Pd1 Ti2 Zn1 in No. 123 / LDA / calculated energy band gap 0.00 eV
Bi1 S3 Sb1, 2D sheet / HSEsol / calculated energy band gap 1.36 eV
Mn1 Se2 Zn1 in No. 156 / LDA / magnetic moment per atom 1.25 μB/atom
LaPt2AlSi in P4/nmm / MS2 / D(E) averaged from about 0.4 eV below to about 0.4 eV above E_F 0.535 states/eV per atom